| Crystal | Functional | Rh-S distance (new bond in the first product) [Å] | Rh-S Mayer bond order (new bond in the first product) | Hirshfeld charge on the Rh in the first product [e] | H-H distance (new bond in the second product) [Å] | H-H Mayer bond order (new bond in the second product) |
|---|---|---|---|---|---|---|
| protolytic elimination of H2 from RhH(CO)4 + CH3SH to form Rh(CH3S)(CO)4 in the gas phase | ωB97X-D3(BJ) | 2.38 | 0.94 | 0.20 | 0.76 | 1.00 |